| compound | space group | theory | calculated electronic band gap [eV] |
|---|---|---|---|
| Sr2Ge3O8 | P2_1/c | DFT-HSE06 | 4.9 |